| Crystal | Space group | Method | Remark | Result |
|---|---|---|---|---|
| In2BP3 | No. 119 | LDA | - | atomic volume 20 Å3/atom |
| NbRuP | F-43m | GGA-PBEsol | doubtful: the gap is so narrow that the bands may be inverted | CBM effective mass 0.27 mₑ |